Computed values

Formula  Symmetry  Case  Functional  Remark  Result
AlN  -  Ga–vacancy defect pair (GaAl–VN), charge 0, spin 1/2, about C1 symmetry, nucleus: N with 3 Al at 1.86 to 1.88 Å and 1 Ga at 1.97 Å, 1.97 Å from the atom with the most spin  PBEsol on HSE06 geometries  -  isotropic part of the nitrogen-14 hyperfine tensor 18.1 MHz; axial part b of the ¹⁴N hyperfine interaction (A∥ = a_iso + 2b) 2.27 MHz; quadrupolar coupling constant C_Q for nitrogen-14 1.08 MHz; local spin population from Voronoi analysis 0.050 electrons
tetragonal RuO2  P4_2/mnm  P hopping between interstitial positions, P in 5-fold O coordination at the rate-determining saddle point for three-dimensional diffusion  r²SCAN  run without spin, though r2SCAN would give the crystal moments  minimum P-O distance 1.63 angstrom; distance between the P atom and the closest O site of the perfect lattice 1.52 angstrom
hydroxylated β-Ga2O3(010) with 5.8 terminal and 5.8 bridging OH/nm²  -  reaction OH* + tBuOH → OtBu* + H2O (surface group's replacement), periodic surface cell, 1.37 nm²  rev-vdW-DF2//r2SCAN+rVV10  not checked against measurements  E_ads of the unreacted molecule (negative = bound) -0.88 eV; E_rxn (separated products vs. separated reactants) -0.06 eV; reaction energy from separated reactants to separated products, best site found -0.15 eV; ΔE_rxn from the separated reactants to the adsorbed products, prior to desorption -0.77 eV; E_des (product) 0.72 eV
one H atom on free-standing graphene with a single C vacancy whose 3 rim atoms are replaced by N  -  -  HSE06-D3(BJ) on r2SCAN+rVV10 geometries  barely checked against measurements  binding energy E_b at the lowest-energy site (with respect to the isolated atom, positive for binding) 4.90 eV; deepest-site energy with respect to half a H2 molecule -2.64 eV; deepest-site energy referenced to an adatom on the defect-free sheet -4.13 eV
MgZnO2, Pmc2₁ phase, with 6.25% of Mg replaced by Mo (1.3 × 10^21 cm^-3)  -  ordered alloy, periodic array of neutral dopants, at the undoped r2SCAN lattice, site symmetry 1, no spin-orbit coupling  LAK on r2SCAN geometries  not checked against measurements; another form is close in energy, and other methods may prefer it  doping-induced shift of the lowest sublevel of the split conduction band edge (majority spin) -0.298 eV; spectral weight (lowest level of the split CB edge, majority spin) 44 %; dopant-induced energy shift of the second-lowest level arising from conduction-band-edge splitting in the majority-spin channel 0.067 eV; share of spectral weight in the second-lowest sublevel of the split CBM, majority spin 53 %
S vacancy near the interface of amorphous HfO2 on monolayer MoS2  -  1.5 Å into the monolayer MoS2 from interface 1, total charge +2, reaction: H in the S vacancy + H on a nearby anion → the vacancy + H2  HSE06+D3(BJ) + transition-state theory with a kT/h prefactor  one path at one site in one model; the H2 is bound to the site; not checked against measurements  base-10 logarithm of the zero-point-corrected forward rate in s⁻¹ at 125 °C 9.7; base-10 logarithm of the zero-point-corrected forward rate in s⁻¹ at 400 °C 11.2
As dangling bond (backed by one Al, one Ga and one In) with added NH2 near the interface of Al2O3 on As-terminated In0.5Ga0.5As(001)  -  0.8 Å deep in In0.5Ga0.5As, measured from interface 2, its As-terminated (001) bottom face adjoining Al2O3  HSE06  one site in one model; shallow levels aren't counted; a lower structure may be missing; the passivant also bonds to other atoms  stable charge state across the In0.5Ga0.5As band gap 0.00 e
6-atom Mn cluster on a free-standing MoS2 monolayer with 1/16 of the top-layer S atoms removed  -  lowest-lying isomer found, unreacted with the support  HSE06+D3(BJ)//r2SCAN+rVV10  the same calculation in r2SCAN+rVV10 missed its lab check; each separated part has a vacancy of its own  E_b/n relative to isolated adatoms (positive = attractive) -1.44 eV; splitting energy into 4-atom + 2-atom adsorbed clusters -1.08 eV
Ge(111) with a monolayer of H (one on each outermost Ge atom)  -  etch step (*Ge)SiF3 + HF(g) + H2O(g) → *GeH + H2O(g) + SiF4(g) (HF breaking the last Si-Ge back bond, with H2O as the proton's relay), supercell cross-section 1.25 nm²  r2SCAN+rVV10  not checked against measurements; other bonds change too  energy of reaction for infinitely separated reactants and products -1.12 eV; ΔE (separated reactants → adsorbed products) -1.57 eV; combined desorption energy of the two volatile products 0.45 eV
gaseous GeMe2(iPr)  -  name: isopropyldimethylgermanium  binary-encounter-Bethe (BEB) theory on G0W0 levels//ωB97X-D3(BJ)  not checked against measurements  electron-impact TICS at 8 eV 0.115 Å²; electron-impact TICS at 10 eV 0.524 Å²; electron-impact TICS at 12 eV 1.33 Å²; electron-impact TICS at 15 eV 3.39 Å²; electron-impact TICS at 20 eV 8.08 Å²; electron-impact TICS at 30 eV 14.5 Å²
polar orthorhombic (Pca21) HfO2 with Al on 6.25% of the cation sites, Gd on 6.25% of the cation sites and compensating vacancies on 3.12% of the O sites  -  stress-free, one quasi-random Hf28Al2Gd2O62 cell, uniform polarization reversal with the polar and spacer layers swapping roles  r2SCAN+rVV10  the polar phase is strongly distorted; 4f levels left out  V/N_cation at the transition state 33.31 Å^3; theoretical band gap (at the transition state) 4.42 eV
cubic Ga7AlAs8  F-43m  Pt dopant on an Al site (PtAl), alloy with ordered site occupancies  r2SCAN with HSE06 band edges  such peaks were too low in GaN  PL peak position for radiative hole capture by the -1 charge state 0.72 eV
nitrogen-substituted ZrO2 in the antipolar orthorhombic Pbca structure (3.12% of anion sites substituted, compensating vacancies on 1.56% of oxygen sites)  -  in its most stable orientation for a coherent match to the (001) plane of the polar polymorph under 0% biaxial strain, Zr32O61N2 supercell  r2SCAN+rVV10  -  mean Bader net atomic charge on zirconium 2.67 e; mean Bader net atomic charge on oxygen -1.35 e; mean Bader net atomic charge on nitrogen -1.68 e
cubic Cu  Fm-3m  argon atoms randomly occupying copper lattice sites, N_defects/N_sites = 2.9/100  PBEsol  the lattice partly rebuilt itself on relaxing; a cell changed shape, which a film might not allow  rms displacement u_rms of atoms from their lattice sites 0.32 angstrom; maximum principal strain of any cell against the equal-volume ideal crystal, uncertainty up to 2 percentage points 6.2 %
Nb–N bond scission in NbO(OH)2-NHNbO(OH)2 (oxidized Nb nitride surface cluster) by aqueous HF in the presence of H3O⁺  -  via initial addition of the incoming ligand to the metal, 1 M etchant as a preformed complex, 3 added explicit waters  LC-ωPBE-D3(BJ)/SMD//B3LYP-D4  this method missed its lab check; the change with temperature is unreliable; the metal has fewer neighbors than in many solids, so may react far more easily than its film; the metal may hold too few waters; ωB97M-V's barriers on metals are below measured ones; forms with a further bridge, which can be much lower, were left out  log10 of the Eyring rate constant per bond (s⁻¹) at 80 °C and 1 M preassociated etchant 7.8
NH2- and NH-covered beta-phase Si3N4(0001) (6.0 and 6.0 per nm², respectively)  -  C atom (in a molecule with no bond to the surface; bonded to H, 2 C and Hf; one of 5 alike) of intact adsorbed HfCp(NMe2)3, θ = 0.67 nm⁻²  r2SCAN+rVV10  -  C–H bond length 1.08 angstrom; C-C bond length (min) 1.41 angstrom; largest bond length d(C–C) 1.42 angstrom; C–Hf bond length 2.56 angstrom; perpendicular height above the outermost heavy atom of the adsorbate-free substrate 4.6 angstrom